According to PBEsol ΔSCF on r2SCAN+rVV10 geometries, a C atom (bonded to 3 H and Al, and to Hf of the surface) of intact adsorbed AlHMe2 on hydroxylated m-HfO₂(1̄11) with terminal and bridging OH coverages of 2.3 and 2.3 nm⁻² (coverage 0.76 per nm²) (remark: its lab check passed, but had no case like this; a bond of the surface opens) has a C 1s core-level binding energy (CLBE, from the surface's pre-adsorption vacuum level, aligned to one measured peak) of 288.32 eV.
According to HSE06 ΔSCF on r2SCAN+rVV10 geometries, a C atom (bonded to 3 H and N; one of 6 alike) of intact adsorbed ZrCp(NMe2)3 on clean (1̄11) face of ZrO₂ in the monoclinic phase (coverage 0.75 per nm²) (remark: its lab check passed, but had no case like this) has a C 1s core-level binding energy (CLBE, from the surface's pre-adsorption vacuum level, aligned to one measured peak) of 290.65 eV.
At the HSE06 ΔSCF on r2SCAN+rVV10 geometries level, a C atom (in a molecule with no bond to the surface; bonded to N and 3 C; one of 2 alike) of intact adsorbed Mo(NtBu)2(NMe2)2 on α-cristobalite SiO₂ (101) with silanol number αOH = 4.9 nm⁻² (single silanols) (coverage 0.61 per nm²) (remark: its lab check passed, but had no case like this) shows a C 1s core-level binding energy (CLBE, from the surface's pre-adsorption vacuum level, aligned to one measured peak) of 291.64 eV.
At the HSE06 ΔSCF on r2SCAN+rVV10 geometries level, a C atom (in C2H3O2, which has no bond to the surface; bonded to 3 H and C) of reacted acetic acid (split into C2H3O2 (with no bond to the surface) and H (on N)) on GaN(101̄0) with one NH₂ adsorbed at each top-layer Ga site and one H at each top-layer N site (coverage 1.01 per nm²) (remark: its lab check passed, but had no case like this; other products may be lower) shows a C 1s core-level binding energy (CLBE, from the surface's pre-adsorption vacuum level, aligned to one measured peak) of 289.23 eV.
At the PBEsol ΔSCF on r2SCAN+rVV10 geometries level, a C atom (in C5H7O2, which has no bond to the surface; bonded to H and 2 C) of reacted acetylacetone (enol) (split into C5H7O2 (with no bond to the surface) and H (on N)) on AlN(101̄0) with one NH₂ adsorbed at each top-layer Al site and one H at each top-layer N site (coverage 1.08 per nm²) (remark: its lab check passed, but had no case like this; other products may be lower) shows a C 1s core-level binding energy (CLBE, from the surface's pre-adsorption vacuum level, aligned to one measured peak) of 288.10 eV.
At the r2SCAN ΔSCF on r2SCAN+rVV10 geometries level, a C atom (bonded to 2 C and F; one of 2 alike) of intact adsorbed hexafluorobutadiene on bare Ge(100) p(2×2) surface with tilted dimers (coverage 0.78 per nm²) (remark: its lab check passed, but had no case like this; less sure, as electrons probably drifted into a level that the hole pulls down) shows a C 1s core-level binding energy (CLBE, from the surface's pre-adsorption vacuum level, aligned to one measured peak) of 291.60 eV.
According to r2SCAN ΔSCF on r2SCAN+rVV10 geometries, a C atom (in C5H5Co; bonded to H, 2 C and Co; one of 5 alike) of the adsorbed product of the step Co(C5H5)(CO)* → Co(C5H5)* + CO* (earlier: CoCp(CO)2 dissociates at its bond to CO) on adsorbate-free Pt (111) facet (coverage 0.94 per nm²) (remark: its lab check passed, but had no case like this; the program warned about the relaxation's electronic state; the product may have lower forms) has a C 1s core-level binding energy relative to EF (calibrated against one experimental peak) of 283.94 eV.
According to RPBE ΔSCF on r2SCAN+rVV10 geometries, a C atom (bonded to N and 3 C; one of 2 alike) of intact adsorbed SiH2(NHtBu)2 on adsorbate-free Mo (110) facet (coverage 0.65 per nm²) (remark: its lab check passed, but had no case like this; at best metastable, as a reacted form is lower) has a C 1s core-level binding energy relative to EF (calibrated against one experimental peak) of 286.47 eV.
According to r2SCAN ΔSCF on r2SCAN+rVV10 geometries, a C atom (in C3NiO3; bonded to O and Ni, and to Ir of the surface; one of 2 alike) of the adsorbed product of the step Ni(CO)4 → Ni(CO)3* + CO* on adsorbate-free Ir (111) facet (coverage 0.98 per nm²) (remark: its lab check passed, but had no case like this; the product may have lower forms) has a C 1s core-level binding energy relative to EF (calibrated against one experimental peak) of 285.84 eV.
According to PBEsol ΔSCF on r2SCAN+rVV10 geometries, a C atom (bonded to H and 2 C; one of 5 alike) of intact adsorbed aniline on (2×1)-reconstructed Si₀.₅Ge₀.₅(100) with each dimer atom capped by a single Cl (coverage 0.82 per nm²) (remark: one random arrangement of the alloy) has a C 1s core-level binding energy (CLBE, from the surface's pre-adsorption vacuum level, aligned to one measured peak) of 290.31 eV.
According to r2SCAN ΔSCF on r2SCAN+rVV10 geometries, a C atom (bonded to O and 2 C, and to C of the surface; one of 2 alike) of intact adsorbed acetylacetone (enol) on clean, symmetrically dimerized (2×1) diamond(100) surface (coverage 0.99 per nm²) (remark: at best metastable, as a reacted form is lower) has a C 1s core-level binding energy (CLBE, from the surface's pre-adsorption vacuum level, aligned to one measured peak) of 291.82 eV, a C 1s binding energy shift relative to the substrate peak of 0.87 eV, a ΔBE_initial(C 1s) vs. substrate peak of 0.37 eV and a screening component of the substrate-referenced carbon 1s binding-energy shift of 0.50 eV.
At the r2SCAN ΔSCF on r2SCAN+rVV10 geometries level, a C atom (in a molecule with no bond to the surface; bonded to 3 H and C) of intact adsorbed EtCOOH on (0001) face of beta-Si₃N₄ bearing 6.0 NH₂ and 6.0 NH species per square nanometre (coverage 0.67 per nm²) (remark: its lab check passed, but had no case like this) shows a C 1s core-level binding energy (CLBE, from the surface's pre-adsorption vacuum level, aligned to one measured peak) of 289.21 eV.
At the RPBE ΔSCF on r2SCAN+rVV10 geometries level, a C atom (in C4H10O3P; bonded to 2 H, C and P) of reacted BuPO3H2 (split into C4H10O3P (on Ti) and H (on Ti)) on clean (100) surface of TiN (coverage 0.56 per nm²) (remark: its lab check passed, but had no case like this; other products may be lower; the hole is probably overscreened in this small cell; a charge-transfer final state, so the main line may lie higher) shows a C 1s core-level binding energy relative to EF (calibrated against one experimental peak) of 285.89 eV.
At the PBEsol ΔSCF on r2SCAN+rVV10 geometries level, a C atom (in a molecule with no bond to the surface; bonded to 2 H, C and Ru; one of 2 alike) of intact adsorbed tricarbonyl(2,3-dimethylbutadiene)ruthenium on hydroxylated (0001) surface of α-Al₂O₃ with a bridging OH density of 15.3 nm⁻² (coverage 0.73 per nm²) (remark: its lab check passed, but had no case like this) shows a C 1s core-level binding energy (CLBE, from the surface's pre-adsorption vacuum level, aligned to one measured peak) of 288.61 eV.
According to RPBE ΔSCF on r2SCAN+rVV10 geometries, a C atom (bonded to 3 H and C; one of 2 alike) of intact adsorbed Hf(MeCp)2Me(OMe) on Ru(0001)-p(2×2)-O (θ = 1/4, hcp sites) (coverage 0.57 per nm²) (remark: its lab check passed, but had no case like this; at best metastable, as a reacted form is lower) has a C 1s core-level binding energy relative to EF (calibrated against one experimental peak) of 284.46 eV.
At the PBEsol ΔSCF on r2SCAN+rVV10 geometries level, a C atom (bonded to 2 H, C and S) of intact adsorbed EtSH on bare (010) β-Ga₂O₃ (coverage 0.73 per nm²) (remark: its lab check passed, but had no case like this; the surface is metastable, as it has a lower form; at best metastable, as a reacted form is lower) shows a C 1s core-level binding energy (CLBE, from the surface's pre-adsorption vacuum level, aligned to one measured peak) of 291.66 eV.
At the RPBE ΔSCF on r2SCAN+rVV10 geometries level, a C atom (bonded to H and 2 C, and to 3 Co of the surface) of intact adsorbed Pt(MeCp)Me3 on adsorbate-free Co (0001) facet (coverage 1.19 per nm²) (remark: its lab check passed, but had no case like this; at best metastable, as a reacted form is lower) shows a C 1s core-level binding energy relative to EF (calibrated against one experimental peak) of 285.30 eV.
According to PBEsol ΔSCF on r2SCAN+rVV10 geometries, a C atom (in C5HF6O2; bonded to O and 2 C; one of 2 alike) of reacted hexafluoroacetylacetone (enol) (split into C5HF6O2 (on Sn) and H (on O)) on bare r-SnO₂(110) (rutile phase) (coverage 0.78 per nm²) (remark: its lab check passed, but had no case like this; other products may be lower; less sure, as electrons probably drifted into a level that the hole pulls down) has a C 1s core-level binding energy (CLBE, from the surface's pre-adsorption vacuum level, aligned to one measured peak) of 293.11 eV.
According to r2SCAN ΔSCF on r2SCAN+rVV10 geometries, a C atom (bonded to H and 2 C; one of 4 alike) of adsorbed MgCp2 (with a ligand detached from its metal) on bare NiAl(110) (coverage 1.08 per nm²) (remark: its lab check passed, but had no case like this; partly dissociated, with a bond stretched by over 18%) has a C 1s core-level binding energy relative to EF (calibrated against one experimental peak) of 283.89 eV.
According to r2SCAN ΔSCF on r2SCAN+rVV10 geometries, a C atom (in C2H5; bonded to 2 H and C, and to 3 Ta of the surface) of reacted EtSH (split into C2H5 (on Ta), S (on Ta) and H (on Ta)) on bare θ-TaN(0001), ending in Ta (coverage 1.12 per nm²) (remark: its lab check passed, but had no case like this; the surface is metastable, as it has a lower form; other products may be lower) has a C 1s core-level binding energy relative to EF (calibrated against one experimental peak) of 284.69 eV.
At the HSE06 ΔSCF on r2SCAN+rVV10 geometries level, a C atom (bonded to H, O and 2 C) of intact adsorbed iPrOH on fluorine-passivated anatase TiO₂(101), 5.2 terminal + 5.2 bridging F per nm² (coverage 0.86 per nm²) (remark: its lab check passed, but had no case like this) shows a C 1s core-level binding energy (CLBE, from the surface's pre-adsorption vacuum level, aligned to one measured peak) of 293.01 eV.
At the PBEsol ΔSCF on r2SCAN+rVV10 geometries level, a C atom (in C2H6N; bonded to 3 H and N; one of 2 alike) of the adsorbed product of the step Hf(NMe2)4 → Hf(NMe2)3* + NMe2* on clean (110) surface of InAs (coverage 0.64 per nm²) (remark: its lab check passed, but had no case like this; the product may have lower forms) shows a C 1s core-level binding energy (CLBE, from the surface's pre-adsorption vacuum level, aligned to one measured peak) of 289.39 eV.
According to PBEsol ΔSCF on r2SCAN+rVV10 geometries, a C atom (in C4H10AlO; bonded to 3 H and C; one of 2 alike) of reacted AlMe2(OiPr) (split into C4H10AlClO (with Cl from the slab, with no bond to the surface) and CH3 (on Si)) on Si(111) slab with every first-layer Si singly terminated by Cl (coverage 0.87 per nm²) (remark: its lab check passed, but had no case like this; other products may be lower) has a C 1s core-level binding energy (CLBE, from the surface's pre-adsorption vacuum level, aligned to one measured peak) of 289.57 eV.
At the r2SCAN ΔSCF on r2SCAN+rVV10 geometries level, a C atom (bonded to H and 2 C, and to Si of the surface) of intact adsorbed pyrrole on clean NiSi(010) surface (indexed in Pnma with b as the shortest axis) (coverage 0.89 per nm²) (remark: its lab check passed, but had no case like this; the thin slab distorts; the surface is metastable, as it has a lower form) shows a C 1s core-level binding energy relative to EF (calibrated against one experimental peak) of 284.52 eV.